Computed values

According to DFT (r2SCAN), CuW23N48 [C222] has a formation energy per atom of -0.17 eV atom⁻¹.
At the MS2 level, Al$_{4}$Co [Cmmm] shows a formation energy per atom of -0.19 eV atom⁻¹. Measurements on Al4Co (γ) find a formation enthalpy of -161 kJ/mol.